Computed values

Calculations on a 2D sheet of Td-tantalum iridium telluride (1 layer thick) with r2SCAN+D3(BJ) yield a mean nearest-neighbor separation of 2.694 Å, a separation of the outermost nuclei along the surface normal of 4.001 Å, a lattice parameter along the a axis of 3.778 Å and a lattice parameter b of 12.53 Å.
With PBE, we obtain for the (110) Ni₂MnFe surface [P4/mmm] (3.7 Å slab) (remark: doubtful) a surface formation energy of 1.98 J m⁻².
Calculations on PbSi₂N₄ [Pm] with HSE06@PBE yield a calculated VBM–CBM gap of 1.89 eV.
Calculations on Li₃Mo₂AlO₆ [C2/m] with LDA yield an average DOS within approximately ±0.4 eV of the Fermi level of 0.078 states/eV per atom.